We ran DFT (PBEsol) on N₂OSiTi (space group Cc, No. 9) (remark: without LO-TO splitting) and found that its highest zone-center phonon is 947 cm⁻¹.
We ran DFT (PBEsol) on CNTiZr (space group P4/mmm, No. 123) (remark: without LO-TO splitting) and found that its highest zone-center phonon is 614 cm⁻¹.